First-principles data

1. AcCmN2 (R-3m): DFT (r2SCAN) heat of formation -1.36 eV per atom
2. NbFe<sub>4</sub>Au (F-43m): DFT (r2SCAN) imaginary part of the interband dielectric function at 3 eV 16, imaginary part of the interband dielectric function at 5 eV 9.6
3. NbCoIrGa (I-4m2): DFT (r2SCAN) Nb-4d N(E<sub>F</sub>) per eV per Nb atom 0.31, Co-3d N(E<sub>F</sub>) per eV per Co atom 0.42, Ir-5d N(E<sub>F</sub>) per eV per Ir atom 0.12, Ga-4s N(E<sub>F</sub>) per eV per Ga atom 0.004, Ga-4p N(E<sub>F</sub>) per eV per Ga atom 0.084
4. Ra2YbRuO6 (Fm-3m): DFT (r2SCAN) CBM effective mass 12.00 mₑ
5. La<sub>2</sub>RuIr<sub>3</sub>Si<sub>4</sub> (P-4m2): DFT (r2SCAN) bare conduction-electron plasma energy E<sub>p</sub> 3.87 eV, smallest principal Drude plasma energy ħω_p 1.74 eV, position of the lowest plasmon resonance 16.38 eV, total solar absorptance of an opaque surface 46 %, luminous transmittance of a 10 nm thick film 28 %, width of the energy range where the principal components of Re ε differ in sign 0.15 eV
6. V<sub>12</sub>CoSi<sub>3</sub> (Pmmm): DFT (r2SCAN) reflectance (λ = 450 nm) 59 %, reflectance (λ = 550 nm) 62 %, reflectance (λ = 633 nm) 65 %, reflectance (λ = 650 nm) 65 %
7. LaPdAgAu (R3m): DFT (r2SCAN) ρλ along the worst axis 33.9 ×10⁻¹⁶ Ω m²
8. Y<sub>3</sub>AgAu<sub>2</sub>In<sub>3</sub> (P-62m): DFT (r2SCAN) imaginary part of the interband dielectric function at 3 eV 18, imaginary part of the interband dielectric function at 5 eV 5.4